First-principles data

a-SiO2 (4.1 OH/nm²), reaction O-H* + HfCp(NMe2)3 → O-Hf(C5H5)(NMe2)2* + HNMe2 (HfCp(NMe2)3 = (cyclopentadienyl)tris(dimethylamido)hafnium) at a full inhibitor layer of acetic acid (bound by AcOH + OH* → C2H3O2* + H2O; 3.4 per nm²), 1.45 nm² periodic slab model by optB88-vdW//r2SCAN+rVV10 (remark: not checked against measurements; an unconfirmed saddle; one patch of a glass that a learned potential made; the slab has a lower form) => transition-state energy relative to the separated reactants -0.43 eV, activation energy from the adsorbed state 0.59 eV, transition-state destabilization by the inhibitor (positive if raised), inhibited minus uninhibited surface at their respective best sites 1.47 eV
amorphous Si3N4 with 4.3 NH2 and 4.3 NH per nm², reaction [C2H3O2]* + Hf(NMe2)4 → NMe2* + [C2H3O2]Hf(NMe2)3 (Hf(NMe2)4 = tetrakis(dimethylamido)hafnium) at a full inhibitor layer of acetic acid (bound by AcOH + NH2* → C2H3O2* + NH3; 4.3 per nm²), less one molecule per cell,, 1.16 nm² cell by rev-vdW-DF2//r2SCAN+rVV10 (remark: not checked against measurements; from a constrained structure, not a true saddle; its edge-sharing tetrahedra may be unusually reactive; one patch of a glass that a learned potential made; the slab has a lower form) => transition-state energy relative to the separated reactants 0.52 eV, activation energy from the adsorbed state 1.46 eV
bare (0001) face of ruthenium, reaction RuO4 → RuO3* + O* at a full inhibitor layer of benzotriazole (bound by benzotriazole → C6H5N3*; 1.9 per nm²), 1.57 nm² periodic slab model by rev-vdW-DF2//r2SCAN+rVV10 (remark: not checked against measurements; from a constrained structure, not a true saddle; its electronic state is in doubt) => transition-state energy relative to the separated reactants -4.14 eV, transition-state destabilization by the inhibitor (positive if raised), inhibited minus uninhibited surface at their respective best sites 0.40 eV
bare (110) face of tungsten, reaction [C6H5N]H* + Ta(NMe2)5 → [C6H5N]Ta(NMe2)4* + HNMe2 (Ta(NMe2)5 = pentakis(dimethylamido)tantalum) at a full inhibitor layer of aniline (bound by aniline → C6H6N* + ½ H2; 2.0 per nm²), 1.48 nm² periodic slab model by r2SCAN+rVV10 (remark: not checked against measurements; an unconfirmed saddle) => transition-state energy relative to the separated reactants -0.31 eV, activation energy from the adsorbed state 0.83 eV
a-Al2O3 (7.2 OH/nm²), reaction Si3H8 → SiH(SiH3)2* + H*, 1.11 nm² periodic slab model by r2SCAN+rVV10 (remark: this method missed its lab check on barriers; a higher saddle may lie on the way; one patch of a glass that a learned potential made; the slab has a lower form) => transition-state energy relative to the separated reactants 0.66 eV